Calculated properties

With PW6B95-D3(BJ)//ωB97X-D3(BJ), we obtain for the gas-phase ligand exchange Pt(CH2CHCH2)2 + Si2H6 → PtH(CH2CHCH2) + CH2CHCH2SiH2SiH3 (remark: not checked against measurements; a lower saddle may exist) a ΔH$_{TS}$ (298 K, singlet, step 2 of 2, vs. separated reactants) of 53.1 kJ/mol.
Calculations on nitrogen substituting for oxygen next to lanthanum substituting for zirconium ($\mathrm{N_{O}}$–$\mathrm{La_{Zr}}$) in monoclinic zirconium oxide in No. 14 (charge +1, spin 1/2, on the O site with 3 Zr at a mean 2.09 Å, about C1 symmetry, nucleus: Zr with 7 O at 2.06 to 2.33 Å, 3.22 Å from the atom with the most spin) with PBEsol on HSE06 geometries (remark: the isotropic part lacks core polarization) yield an axial hyperfine parameter b of ⁹¹Zr (defined by A∥ = a + 2b) of -2.26 MHz.
With HSE06, we obtain for sulfur substituting for oxygen next to iron substituting for gallium ($\mathrm{S_{O}}$–$\mathrm{Fe_{Ga}}$) in beta-gallia (0 charge state, total spin 5/2, 3-coordinate O site (average O–Ga distance 1.91 Å) and 6-coordinate Ga site (average Ga–O distance 2.00 Å), approximate point group C1) a summed spin population Σρ(Fe) of 4.25 electrons, a summed spin population Σρ(Ga) of 0.04 electrons, a summed spin population Σρ(O) of 0.57 electrons and a summed spin population Σρ(S) of 0.14 electrons.
Calculations on the elementary step Ti(C$_6$H$_6$)$_2$* → Ti(C$_6$H$_6$)* + C$_6$H$_6$* on Ti$_5$Si$_3$(0001) with mixed Si/Ti termination with harmonic transition-state theory on optB88-vdW//rev-vdW-DF2 (remark: the same calculation in rev-vdW-DF2 missed its lab check on barriers; the program warned about an electronic state) yield a log10 of the reverse reaction rate per site in s⁻¹ at unit coverages and 300 °C of -6.0.
With harmonic transition-state theory on RPBE//rev-vdW-DF2, we obtain for the reaction RhCp(CO)2* → Rh(cyclo[CCHCHCHCH])(CO)2* + H* on Rh(211) precovered with 7.9 O per nm² (1.78 nm² of surface per periodic cell) (remark: the layer rearranges into a higher form than its reference, and a lower one may exist; may be too fast, as any rise to the separated fragments isn't counted) a log10 γ (reaction probability per gas-phase collision with the surface, no blocking by the layer, 300 °C) of -18.1.
Calculations on a free-standing (111) film of 4 cation layers cut from brookite (Pbca) TiO2 (indexed on a 9.2 × 5.4 × 5.1 Å cell, with 4 H2O taken up on each face per 74 Å² cell) with one-shot HSE06 on r2SCAN+rVV10 orbitals and geometries (remark: this method missed its lab check; sensitive to the arrangement of H; the k-mesh can miss a band edge) yield a bulk-referenced ionization potential (average of the two surfaces) of 7.37 eV.
Calculations on the reaction Si-CH3 + H2S → Si-SH + CH4 of one molecule with one Si-CH3 bond in porous OSG low-k dielectric (SiCOH) with Si:CH3 = 3:2 (represented by Si$_{27}$C$_{18}$O$_{45}$H$_{54}$) (average of 3 typical bonds) with PBE0-D3(BJ) on r2SCAN+rVV10 geometries (remark: barely checked against measurements; the glass is a bond-switching model; probably about 0.2 eV too low, to judge by coupled cluster on molecules) yield an energy of the transition state with respect to the separated reactants (free molecule and glass) of 2.26 eV and an E$_a$ (from the molecule's lowest state next to the bond) of 2.64 eV.
With r2SCAN with semicore states, we obtain for a Ga atom (bonded to 5 O at 1.86 to 2.00 Å) in amorphous mixed oxide of indium, gallium and zinc in the atomic proportions 1:3:2 (no defects, quench #6) (remark: such values missed their lab check; a learned potential made the glass) a ⁷¹Ga quadrupole coupling constant (C_Q) of -13.7 MHz.